{"compound": "rhombohedral strontium titanium trioxide (SrTiO3)", "space_group": "R3m", "method": "rigid-ion Morse (force field)", "total-energy difference E − E_P4mm [meV per atom]": 0.000}